Computed values

We ran HSE06 (partly with r²SCAN force constants) + T-matrix and Boltzmann transport on aluminum substituting for carbon (Al_C) in 3C-silicon carbide in No. 216 (charge +1, 2 unpaired electrons, no free-carrier scattering, 1e20 defects/cm³) (remark: the same calculation in r2SCAN missed its lab check on dopants that give free carriers; the defect's scattering is probably a little low; leaves out scattering by the defect's spin or reorientation; may not be converged in the phonon mesh; rough, as its electronic state depends on the k-points) and found that its thermal conductivity (lattice part, 200 K) is 272 W/(m K), its thermal conductivity (lattice part, 400 K) is 154 W/(m K) and its thermal conductivity (lattice part, 600 K) is 112 W/(m K).